Computed values

Q: What does DFT-r2SCAN give for MnPd3Ga (C2/c)?
A: The plasma energy ħω_p is 4.10 eV, the √⟨v_F²⟩ is 5.28 ×10⁵ m/s, the ρ0λ product is 16.4 ×10⁻¹⁶ Ω m², the minimum plasma frequency is 3.50 eV, the ωp,max is 4.50 eV and the ρλ product along the best axis is 13.9 ×10⁻¹⁶ Ω m².

Task: estimate the DFT-r2SCAN result for YAcUO₆ (P3̄1c, no. 163).
Answer: average Bader charge of Y 2.22 e, average Bader charge of Ac 2.39 e, average Bader charge of U 2.96 e and average Bader charge of O -1.26 e

Q: What does DFT-r2SCAN give for Y₂Rh₄AlGe₃ (P4̄m2, no. 115)?
A: The unscreened Drude plasma frequency ħω_p is 4.08 eV, the lowest unscreened intraband plasma energy over electric-field directions is 3.14 eV, the energy of the lowest plasmon mode is 17.30 eV, the localised surface plasmon Q factor (−ε1/ε2) for 633 nm light is 0.08, the total solar absorptance of an opaque surface is 41 % and the light transmittance τv of a 10 nm layer is 30 %.

Task: estimate the DFT-r2SCAN result for DySnF₇ (P2₁, no. 4).
Answer: volume per atom 14.8 Å³ per atom

Q: What does DFT-r2SCAN give for Na₂ZnSiO₄ (Pna2₁, no. 33)?
A: The energy separation between the two highest valence bands is 0.00 eV.

Task: estimate the DFT-r2SCAN result for Sc₄Mn₂Ga₃C₃ (C2/c, no. 15).
Answer: plasma energy ħω_p 2.16 eV, √⟨v_F²⟩ 3.87 ×10⁵ m/s, ρ0λ product 49.1 ×10⁻¹⁶ Ω m², minimum plasma frequency 0.42 eV, ωp,max 2.67 eV and ρλ product along the best axis 34.0 ×10⁻¹⁶ Ω m²

Q: What does r2SCAN+rVV10 give for K₂U₂TiTe₆ (C2/m, no. 12)?
A: The nearest-neighbour Ti–Te distance is 2.89 Å, the nearest-neighbour U–Te distance is 3.09 Å and the nearest-neighbour K–Te distance is 3.46 Å.

Task: estimate the DFT-r2SCAN result for NaCuHf₂Se₅ (Cmcm, no. 63).
Answer: formation energy -1.34 eV/atom

Q: What does DFT-r2SCAN give for CaRhSi (P21/c)?
A: The interband ε2 at 3 eV is 12 and the interband ε2 at 5 eV is 5.1.

Q: What does r2SCAN+rVV10 give for C30H35N3O4 (P1)?
A: The calculated band gap Eg is 3.50 eV.

Task: estimate the DFT-HSE06 result for Sr₃TeO₄Br₂ (Amm2, no. 38).
Answer: calculated band gap Eg 4.59 eV

Q: What does DFT-r2SCAN give for Sr₂CuO₂I (R3̄m, no. 166)?
A: The average Bader volume per Sr atom is 19.2 Å³, the average Bader volume per Cu atom is 24.5 Å³, the average Bader volume per O atom is 18.0 Å³ and the average Bader volume per I atom is 44.8 Å³.

Q: What does DFT-r2SCAN give for NiInZrS₃ (P2₁/m, no. 11)?
A: The Ni 3d PDOS per atom integrated over occupied states is 8.8, the normalized first moment of the occupied Ni 3d projected density of states about EF is -1.94 eV, the In 5s PDOS per atom integrated over occupied states is 1.8, the normalized first moment of the occupied In 5s projected density of states about EF is -3.40 eV, the In 5p PDOS per atom integrated over occupied states is 1.0 and the Zr 4d PDOS per atom integrated over occupied states is 2.8.

Task: estimate the DFT-r2SCAN result for Mg₂Pd₂Zn₃ (C2/m, no. 12).
Answer: compression modulus 81 GPa

Q: What does r2SCAN+rVV10 give for SAt₂O₆ (C2/c, no. 15)?
A: The electric field gradient Vzz at S is 0.76 ×10²¹ V/m², the S-site field-gradient asymmetry parameter is 0.46, the magnitude of e²qQ/h at the S site is 1.28 MHz, the max. NQR freq. (S) is 0.662 MHz, the electric field gradient Vzz at At is -423 ×10²¹ V/m² and the At-site field-gradient asymmetry parameter is 0.13.

Q: What does r2SCAN+rVV10 give for Rb₂InAcCl₆ (P2₁/c, no. 14)?
A: The average Bader volume per Rb atom is 28.9 Å³, the average Bader volume per In atom is 31.2 Å³, the average Bader volume per Ac atom is 24.5 Å³ and the average Bader volume per Cl atom is 37.8 Å³.

Task: estimate the r2SCAN+rVV10 result for Ba₂IrN (I4̄2d, no. 122).
Answer: CIELAB lightness L* 67, a* (CIELAB colour) 2, CIE b* -3 and C* value in CIELAB color space 4

Task: estimate the DFT-r2SCAN result for MgZn₂CrN₄ (Pmn2₁, no. 31).
Answer: C11 242 GPa, C12 124 GPa, C13 107 GPa, C22 245 GPa, C23 100 GPa and C33 267 GPa

Q: What does r2SCAN+rVV10 shifted to the HSE06 gap give for Cs₅AgI₄ (I4/mmm, no. 139)?
A: The refractive index at 589 nm (E ⊥ c) is 2.41 and the refractive index nc at 589 nm is 1.93.

Q: What does DFT-r2SCAN give for Y₂Ir₄GaSi₃ (P4̄m2, no. 115)?
A: The volume per atom is 16.8 Å³ per atom.

Task: estimate the r2SCAN+rVV10 result for Ca₃Te₂S (P3̄m1, no. 164).
Answer: volume per atom 28.7 Å³ per atom

Q: What does DFT-r2SCAN give for MgIn₁₅Sn₄ (P4/mmm, no. 123)?
A: The In–In nearest-neighbor distance is 3.17 Å, the nearest-neighbour Mg–In distance is 3.17 Å and the nearest-neighbour In–Sn distance is 3.18 Å.

Q: What does DFT-r2SCAN give for Cu4Ag2Au5 (C2/m)?
A: The ε1 at 633 nm is -10 and the imaginary dielectric function ε2(633 nm) is 5.8.

Task: estimate the DFT-r2SCAN result for HfPd₁₂Sn₃ (P4/mmm, no. 123).
Answer: formation energy -0.60 eV/atom